DFT results

Crystal	Space group	Case	Method	Remark	Result
monoclinic GeSi$_2$	Cm	pressurized to 6 GPa	GGA-PBE	-	harmonic average of the effective mass of holes over crystal directions 0.216 m₀
rhombohedral indium aluminum nitride InAlN$_2$	R3m	-	r2SCAN meta-GGA	-	harmonic average of the effective mass of holes over crystal directions 0.421 m₀
ScGaN2	R-3m	-3% uniaxial strain along [11-20]	DFT-LDA	doubtful	harmonic average of the effective mass of holes over crystal directions 0.714 m₀
tetragonal O$_2$PbSeZr	P4mm	+2% (100) biaxial strain	GGA-PBE	-	harmonic average of the effective mass of holes over crystal directions 0.631 m₀; total energy per atom referenced to zero strain 6.660 meV per atom; mean in-plane normal stress in the tension-positive convention 2.677 GPa
Si3Ge3N8	Cc	+3.6% shear strain between [001] and [010]	r2SCAN+rVV10	doubtful	harmonic average of the effective mass of holes over crystal directions 1.491 m₀
Mg2Zn2S3Se	Amm2	+2% biaxial strain in the (100) plane, other dimensions held	optB88-vdW	-	harmonic average of the effective mass of holes over crystal directions 0.505 m₀; total energy per atom referenced to zero strain 7.455 meV per atom; mean in-plane normal stress in the tension-positive convention 2.509 GPa
tetragonal indium gallium nitride InGaN$_2$	P$\bar{4}$m2	+1.5% [001] uniaxial strain	GGA-PBEsol	doubtful: the gap is so narrow that the bands may be inverted	harmonic average of the effective mass of holes over crystal directions 0.092 m₀
CdSiO3	Imm2	-	GGA-PBEsol	-	harmonic average of the effective mass of holes over crystal directions 0.789 m₀
trigonal lithium gold chloride Li$_2$AuCl$_3$	P$\bar{3}$m1	-	PBE+D3	-	harmonic average of the effective mass of holes over crystal directions 1.263 m₀
trigonal AlAsGa$_2$P$_2$	P3m1	-	r2SCAN meta-GGA	-	harmonic average of the effective mass of holes over crystal directions 0.220 m₀
monoclinic gold scandium bromide AuScBr$_4$	C2/m	-	PBE+D3(BJ)	-	harmonic average of the effective mass of holes over crystal directions 1.035 m₀
monoclinic O$_4$SiSn	C2	+2.4% equibiaxial strain in (010), other strain components zero	GGA-PBEsol	-	harmonic average of the effective mass of holes over crystal directions 1.783 m₀
trigonal cadmium zinc sulfide CdZn$_2$S$_3$	P3m1	+1.6% (0001) biaxial strain	GGA-PBEsol	-	harmonic average of the effective mass of holes over crystal directions 0.437 m₀; total energy per atom referenced to zero strain 3.783 meV per atom; mean in-plane normal stress in the tension-positive convention 1.948 GPa
monoclinic scandium niobium oxide ScNbO$_4$	P2$_1$	-	r2SCAN meta-GGA	doubtful	harmonic average of the effective mass of holes over crystal directions 1.700 m₀
MgZn4O5	R3m	at 10 GPa	GGA-PBEsol	-	harmonic average of the effective mass of holes over crystal directions 0.587 m₀
monoclinic cadmium mercury sulfide Cd$_5$HgS$_6$	Cm	-	GGA-PBE	-	harmonic average of the effective mass of holes over crystal directions 0.234 m₀
orthorhombic GeO$_6$Si$_2$	C222	-3% (001) biaxial strain	GGA-PBE	doubtful	harmonic average of the effective mass of holes over crystal directions 2.285 m₀
rhombohedral Al$_2$SSe	R3m	-	PBE+D3(BJ)	-	harmonic average of the effective mass of holes over crystal directions 0.518 m₀; VRH shear modulus G 19.77 GPa; aggregate Young's modulus Y (VRH) 49.25 GPa; elastic constant C$_{11}$ 103.1 GPa; elastic constant C$_{12}$ 26.90 GPa
rhombohedral PbSTeZn	R3m	-	r2SCAN meta-GGA	doubtful	harmonic average of the effective mass of holes over crystal directions 0.372 m₀
cubic C$_4$SiSn$_3$	P$\bar{4}$3m	-0.5% (001) biaxial strain	MS2	-	harmonic average of the effective mass of holes over crystal directions 0.498 m₀
cubic AgBiCl$_6$Cs$_2$	-	-	r2SCAN meta-GGA	-	harmonic average of the effective mass of holes over crystal directions 0.436 m₀
monoclinic BrCl$_3$Mg$_2$	C2/m	-	PBE+D3(BJ)	doubtful	harmonic average of the effective mass of holes over crystal directions 1.323 m₀
tetragonal zirconium titanium oxide ZrTiO$_4$	I$\bar{4}$m2	+2% (001) biaxial strain	DFT-LDA	doubtful	harmonic average of the effective mass of holes over crystal directions 2.182 m₀
In2GaSe3	-	sheet	WC	-	harmonic average of the effective mass of holes over crystal directions 3.012 m₀
B2 BrCs	-	-	MS2	doubtful	harmonic average of the effective mass of holes over crystal directions 1.377 m₀
α-PbO2-type SnO2	Pbcn	-	GGA-PBE	doubtful	harmonic average of the effective mass of holes over crystal directions 0.692 m₀
trigonal HfO$_9$Pb$_3$TiZr	P3m1	-1% (0001) biaxial strain	GLLB-SC	-	harmonic average of the effective mass of holes over crystal directions 0.785 m₀
rhombohedral Pb$_4$SSe$_2$Te	R3m	+0.5% (0001) biaxial strain	DFT-LDA	doubtful	harmonic average of the effective mass of holes over crystal directions 0.119 m₀
orthorhombic Ag$_5$Cl$_2$PS$_4$	Amm2	+1% [001] uniaxial strain	PBE+D3	doubtful	harmonic average of the effective mass of holes over crystal directions 1.495 m₀
monoclinic tin tungsten oxide SnWO$_5$	Pm	+1.5% (010) biaxial strain	r2SCAN meta-GGA	doubtful	harmonic average of the effective mass of holes over crystal directions 2.013 m₀
Ga4Se3S	P3m1	-1% biaxial strain in the (0001) plane	PBE+D3(BJ)	-	harmonic average of the effective mass of holes over crystal directions 0.282 m₀; total energy per atom referenced to zero strain 1.961 meV per atom; mean in-plane normal stress in the tension-positive convention -1.205 GPa
tetragonal calcium aluminum tantalum oxide Ca$_2$AlTaO$_6$	P4/mmm	-	GGA-PBE	-	harmonic average of the effective mass of holes over crystal directions 1.206 m₀